{"formula": "C4H12F6N10Si", "sg": "#2", "xc": "r2SCAN+rVV10", "1s orbital population per H atom (occupied states)": 0.4, "occupied H 1s band centre relative to the VBM [eV]": -8.47, "2p orbital population per F atom (occupied states)": 5.6, "occupied F 2p band centre relative to the VBM [eV]": -5.01}
{"formula": "Ni2FePdO6", "sg": "#146", "xc": "r2SCAN+U", "3d orbital population per Ni atom (occupied states)": 8.1, "Ni 3d-band center vs. EF (occupied states) [eV]": -3.05, "3d orbital population per Fe atom (occupied states)": 5.7, "Fe 3d-band center vs. EF (occupied states) [eV]": -5.74, "4d orbital population per Pd atom (occupied states)": 7.9, "Pd 4d-band center vs. EF (occupied states) [eV]": -4.08}
{"formula": "Sr2Pd3CuGe4", "sg": "#115", "xc": "r2SCAN", "4d orbital population per Pd atom (occupied states)": 9.3, "Pd 4d-band center vs. EF (occupied states) [eV]": -3.47, "3d orbital population per Cu atom (occupied states)": 9.7, "Cu 3d-band center vs. EF (occupied states) [eV]": -3.14, "4s orbital population per Ge atom (occupied states)": 1.5, "Ge 4s-band center vs. EF (occupied states) [eV]": -8.75}
{"formula": "NbRu3Ga2", "sg": "#123", "xc": "r2SCAN", "4d orbital population per Nb atom (occupied states)": 3.9, "Nb 4d-band center vs. EF (occupied states) [eV]": -3.53, "4d orbital population per Ru atom (occupied states)": 7.4, "Ru 4d-band center vs. EF (occupied states) [eV]": -2.56, "4s orbital population per Ga atom (occupied states)": 1.0, "Ga 4s-band center vs. EF (occupied states) [eV]": -7.53}
{"formula": "BaPd2SnSb", "sg": "#129", "xc": "r2SCAN", "5p orbital population per Sn atom (occupied states)": 2.9, "Sn 5p-band center vs. EF (occupied states) [eV]": -2.64, "5s orbital population per Sb atom (occupied states)": 1.7, "Sb 5s-band center vs. EF (occupied states) [eV]": -9.59, "5p orbital population per Sb atom (occupied states)": 3.8, "Sb 5p-band center vs. EF (occupied states) [eV]": -2.96}
{"formula": "Mg6In12Sn", "sg": "#166", "xc": "r2SCAN", "5s orbital population per In atom (occupied states)": 1.4, "In 5s-band center vs. EF (occupied states) [eV]": -4.97, "5p orbital population per In atom (occupied states)": 2.1, "In 5p-band center vs. EF (occupied states) [eV]": -3.21, "5s orbital population per Sn atom (occupied states)": 1.7, "Sn 5s-band center vs. EF (occupied states) [eV]": -7.21}
{"formula": "Ca2RuF8", "sg": "C2/m", "xc": "r2SCAN", "4d orbital population per Ru atom (occupied states)": 5.6, "occupied Ru 4d band centre relative to the VBM [eV]": -3.79, "2p orbital population per F atom (occupied states)": 5.6, "occupied F 2p band centre relative to the VBM [eV]": -4.14}
{"formula": "BaMgSn3", "sg": "#107", "xc": "r2SCAN", "5p orbital population per Ba atom (occupied states)": 6.0, "Ba 5p-band center vs. EF (occupied states) [eV]": -14.50, "5s orbital population per Sn atom (occupied states)": 1.6, "Sn 5s-band center vs. EF (occupied states) [eV]": -7.23, "5p orbital population per Sn atom (occupied states)": 3.1, "Sn 5p-band center vs. EF (occupied states) [eV]": -2.59}
{"formula": "Mg2Ni3Al", "sg": "#166", "xc": "r2SCAN", "3d orbital population per Ni atom (occupied states)": 9.0, "Ni 3d-band center vs. EF (occupied states) [eV]": -1.76, "3p orbital population per Al atom (occupied states)": 2.8, "Al 3p-band center vs. EF (occupied states) [eV]": -3.65}
{"formula": "Y3Mg3Ir2Al", "sg": "#189", "xc": "r2SCAN", "4d orbital population per Y atom (occupied states)": 2.2, "Y 4d-band center vs. EF (occupied states) [eV]": -2.30, "5d orbital population per Ir atom (occupied states)": 8.4, "Ir 5d-band center vs. EF (occupied states) [eV]": -2.36, "3p orbital population per Al atom (occupied states)": 3.3, "Al 3p-band center vs. EF (occupied states) [eV]": -2.09}
{"formula": "Tl5SbSe4Cl2", "sg": "#38", "xc": "r2SCAN+rVV10", "6s orbital population per Tl atom (occupied states)": 1.9, "occupied Tl 6s band centre relative to the VBM [eV]": -4.36, "6p orbital population per Tl atom (occupied states)": 0.9, "5s orbital population per Sb atom (occupied states)": 1.4, "occupied Sb 5s band centre relative to the VBM [eV]": -10.39, "5p orbital population per Sb atom (occupied states)": 2.6}
{"formula": "MnIn2AlS6", "sg": "#15", "xc": "r2SCAN", "3d orbital population per Mn atom (occupied states)": 5.2, "occupied Mn 3d band centre relative to the VBM [eV]": -3.14, "5s orbital population per In atom (occupied states)": 0.9, "occupied In 5s band centre relative to the VBM [eV]": -6.63, "5p orbital population per In atom (occupied states)": 1.5, "3p orbital population per Al atom (occupied states)": 1.7}